{"formula": "methylated amorphous SiO2 as a model for SiOCH, with 2.8 Si–CH3 nm⁻² and 1.4 OH nm⁻²", "case": "reaction C2F3O2* + H2 → CF3COOH + H* at a full inhibitor layer of CF3COOH (bound by CF3COOH + OH* → C2O2F3* + H2O; 0.7 per nm²), 10 Pa gas pressure, 1.45 nm² cell", "xc": "transition-state theory on HSE06-D3(BJ)//r²SCAN+rVV10", "remark": "r2SCAN+rVV10 missed its lab check on layers' densities and losses; one patch of a glass that a learned potential made; the slab may have a lower form", "activation energy of the reaction from the adsorbed state, from the local Arrhenius slope at 250 °C [eV]": 1.84, "log10 of the first-order rate constant for reaction of the adsorbed species, in s⁻¹, at 250 °C": -8.7, "log k_b (base 10, backward reaction, s⁻¹) at 250 °C": 1.8, "log10 of the fraction of impinging molecules that react at 250 °C": -20.6}
{"formula": "bare Ru(0001)", "case": "reaction Ru(tmm)(CO)3 → C7H5O3Ru* + H* (by C-H scission; Ru(tmm)(CO)3 = tricarbonyl(trimethylenemethane)ruthenium) at a full inhibitor layer of butanethiol (bound by BuSH → C4H9S* + ½ H2; 5.7 per nm²), less one molecule per cell,, 1.57 nm² cell, gas at 10 Pa", "xc": "transition-state theory on r²SCAN+rVV10", "remark": "not checked against measurements; an unconfirmed saddle; with estimated vibrations", "activation energy of the reaction from the adsorbed state, from the local Arrhenius slope at 250 °C [eV]": 0.93, "lg(A/s⁻¹) for the forward reaction of the adsorbed reactant, T = 250 °C": 12.5, "log10 of the first-order rate constant for reaction of the adsorbed species, in s⁻¹, at 250 °C": 3.5, "log k_b (base 10, backward reaction, s⁻¹) at 250 °C": 4.9, "log10 of the fraction of impinging molecules that react at 250 °C": -10.2}
{"formula": "amorphous Al2O3 surface bearing 7.2 OH groups per nm²", "case": "reaction O-H* + MoO2Cl2 → O-MoO2Cl* + HCl at a full inhibitor layer of dichlorodimethylsilane (bound by SiMe2Cl2 + H* → SiC2H6Cl* + HCl; 3.6 per nm²), less one molecule per cell,, 10 Pa gas pressure, 1.11 nm² cell", "xc": "transition-state theory on rev-vdW-DF2//r²SCAN+rVV10", "remark": "not checked against measurements; one patch of a glass that a learned potential made; the slab has a lower form; with estimated vibrations", "activation energy of the reaction from the adsorbed state, from the local Arrhenius slope at 400 °C [eV]": 1.24, "log10 of the first-order rate constant for reaction of the adsorbed species, in s⁻¹, at 400 °C": 2.1, "log k_b (base 10, backward reaction, s⁻¹) at 400 °C": 10.7, "log10 of the fraction of impinging molecules that react at 400 °C": -11.4}
{"formula": "amorphous HfO2 with 6.7 OH per nm²", "case": "reaction O-H* + Hf(OtBu)4 → O-Hf(OtBu)3* + tBuOH (Hf(OtBu)4 = tetrakis(tert-butoxo)hafnium) at a full inhibitor layer of acetylacetone (enol) (bound by Hacac + OH* → C5H7O2* + H2O; 3.3 per nm²), less one molecule per cell,, 1.19 nm² cell, gas at 10 Pa", "xc": "transition-state theory on optB88-vdW//r²SCAN+rVV10", "remark": "not checked against measurements; a surface atom is drawn up, over an unknown barrier; an unconfirmed saddle; crowded by its periodic images; one patch of a glass that a learned potential made; with estimated vibrations", "activation energy of the reaction from the adsorbed state, from the local Arrhenius slope at 250 °C [eV]": 1.75, "log10 of the first-order rate constant for reaction of the adsorbed species, in s⁻¹, at 250 °C": -8.1}